crystal	symmetry	system	theory	remark	result
α-cristobalite SiO2(101) with a single-silanol density of 4.9 nm⁻²	-	gain peak (mostly the C-C stretch of CH bonded to two C and Hf; the lower in wavenumber of 2 such) in the infrared difference spectrum (after less before, reacting groups only, field normal to the surface, 20 cm-1 line width) of the step O-H* + HfCp2Cl2 → O-Hf(C5H5)2Cl* + HCl, simulation cell of 1.6 nm²	r2SCAN+rVV10	not checked against measurements; the product may have lower forms	IR band strength gained per cell, quoted for a single line with the same peak height 2.2 km/mol
monoclinic HfO2	P21/c	Sc on Hf's site next to Sn on Hf's site, charge 0, spin 1/2, about C1 symmetry, nucleus: Sn with 7 O at 2.03 to 2.42 Å, part of the defect, 5.83 Å from the atom with the most spin	DD-PBE0 on HSE06 geometries	-	N↑ − N↓ in the atom's Voronoi cell 0.000 electrons
clean Si(001)-(2×1) surface	-	band of the symmetric Si-Cl stretch of Cl bonded to Si (mixed with the motion of the slab's own bonds; Si-Si stretch of Si bonded to two Cl and two Si; one mode per cell) at the reacting site after the step SiCl2(g) → SiCl2* (at the two atoms of one dimer (bare Si and bare Si)), simulation cell of 2.4 nm²	r2SCAN+rVV10	the product may have lower forms; less sure, as it couples to atoms that were held	relative weight of the specified vibration in the band 42 %
rearranged form of fluorinated α-Al2O3(1-102), with terminal F and bridging F, after adsorbing 4.9 HF per nm²	-	cell area 1.22 nm²	r2SCAN+rVV10	a rebuilt layer, which a real surface needn't reach; from a provisional projection	initial-state average ICOHP of the back bonds to Al left unbroken, for surface O that gains 1 added H neighbors -6.17 eV; mean ICOHP of the intact O–Al back bonds after modification, for surface O bonded to 1 added H -4.63 eV